| Crystal | Symmetry | Functional | L* value | a* value | b* | C* |
|---|---|---|---|---|---|---|
| monoclinic Hf₂Ni₂P₃ (hafnium nickel phosphide) | C2/m | r2SCAN | 74 | 1 | 2 | 3 |